Computed values

Compound; System; Functional; Remark; Impurity segregation energy with respect to the substitutional position in bulk Ru (negative = attractive) [eV]
hcp-Ru STGB (11-23)[1-100] with Ni solute; solute on the Ru site 1.2 Å away from the interface plane, boundary area of 0.83 nm² per solute atom; r2SCAN; this method missed its lab check; -0.38